- H2 Mg1 O4 Si1 (Pm): r2SCAN+D3 formation energy -2.24 eV per atom
- LiCrS2 (Fd-3m): r2SCAN formation energy -1.28 eV per atom
- Cs2CoBrF3 (P-3m1): r2SCAN formation energy -2.30 eV per atom
- CsFeO2 (I-42d): HSE06 formation energy -1.74 eV per atom
- Ca2 Ni1 Sn2 (C2/m): r2SCAN formation energy -0.60 eV per atom
- ZrMnCu2Be2 (Cmmm): r2SCAN formation energy -0.13 eV per atom
- Bi1 I1 Lu2 O4 (R-3m): PBE formation energy -2.33 eV per atom
- LiTi4Ga5 (P4/m): r2SCAN formation energy -0.48 eV per atom